| crystal | space group | method | remark | result |
|---|---|---|---|---|
| PbTa2O6 | P4/mmm | DFT (PBEsol) | - | shear modulus (VRH average) 92.89 GPa; E_VRH 243.7 GPa; elastic stiffness c11 438.7 GPa; elastic stiffness c12 77.30 GPa; elastic stiffness c13 126.5 GPa |
| Sc6Ni2PdZn3 | Cmmm, no. 65 | PET-OMat-S (machine-learned potential) | - | shear modulus (VRH average) 40.83 GPa; E_VRH 105.5 GPa; ω_max(Γ) of the simulation cell 252.0 cm-1; mixing enthalpy with respect to P4/mmm Sc2NiZn and P4/mmm Sc2PdZn 5.435 meV/atom; ν_H 0.292; speed of sound (longitudinal, polycrystalline) 5.076 km/s |
| Ba2PdH4 | I4/mmm, no. 139 | vdW-DF-cx | - | shear modulus (VRH average) 13.96 GPa; E_VRH 36.82 GPa; elastic stiffness c11 69.41 GPa; elastic stiffness c12 17.98 GPa; elastic stiffness c13 20.19 GPa |
| Pt4Pd6LiNi | I4/mmm, no. 139 | MACE-MPA-0 (machine-learned potential) | - | shear modulus (VRH average) 58.80 GPa; E_VRH 158.0 GPa; elastic stiffness c11 222.2 GPa; elastic stiffness c12 148.8 GPa; elastic stiffness c13 145.2 GPa; elastic stiffness c33 197.6 GPa |
| YScInN3 | P3m1, no. 156 | PET-MAD-S 1.6 (machine-learned potential) | - | shear modulus (VRH average) 105.6 GPa; E_VRH 263.4 GPa; elastic stiffness c11 337.3 GPa; elastic stiffness c12 98.53 GPa; elastic stiffness c13 83.82 GPa; elastic stiffness c33 351.8 GPa |
| Na2SrSnBr6 | R3, no. 146 | DFT (PBEsol) | - | shear modulus (VRH average) 6.30 GPa; E_VRH 17.07 GPa; elastic stiffness c11 27.72 GPa; elastic stiffness c12 16.68 GPa; elastic stiffness c13 16.17 GPa |
| YSeCl | F-43m, no. 216 | vdW-DF-C09 | - | shear modulus (VRH average) 19.77 GPa; E_VRH 54.23 GPa; elastic stiffness c11 149.0 GPa; elastic stiffness c12 31.28 GPa; elastic stiffness c44 7.48 GPa |
| Zn3RhGa2 | Immm, no. 71 | MACE-MPA-0 (machine-learned potential) | - | shear modulus (VRH average) 23.01 GPa; E_VRH 62.64 GPa; ν_H 0.361; speed of sound (longitudinal, polycrystalline) 3.787 km/s; transverse wave speed c_T in a polycrystalline solid 1.767 km/s; Debye temperature derived from elastic moduli 232.8 K |
| MgHg2WN4 | I-42m, no. 121 | DFT (PBEsol) | doubtful: two programs disagree under PBEsol | shear modulus (VRH average) 24.34 GPa; E_VRH 68.55 GPa; ν_H 0.408; speed of sound (longitudinal, polycrystalline) 4.090 km/s; transverse wave speed c_T in a polycrystalline solid 1.612 km/s; Debye temperature derived from elastic moduli 221.8 K |
| MgPtIn | F-43m, no. 216 | PET-OMAD-S (machine-learned potential) | - | shear modulus (VRH average) 21.95 GPa; E_VRH 60.75 GPa; elastic stiffness c11 116.9 GPa; elastic stiffness c12 72.03 GPa; elastic stiffness c44 21.63 GPa; ν_H 0.384 |
| Cu2ZrSe3 | C2/m | DFT (PBEsol) | - | shear modulus (VRH average) 23.76 GPa; E_VRH 62.17 GPa; ν_H 0.308; speed of sound (longitudinal, polycrystalline) 3.719 km/s; transverse wave speed c_T in a polycrystalline solid 1.958 km/s |
| HfPtSi | Pnma, no. 62 | PET-OMAD-S (machine-learned potential) | - | shear modulus (VRH average) 93.21 GPa; E_VRH 239.9 GPa; ν_H 0.287; speed of sound (longitudinal, polycrystalline) 4.704 km/s; transverse wave speed c_T in a polycrystalline solid 2.572 km/s; Debye temperature derived from elastic moduli 340.4 K |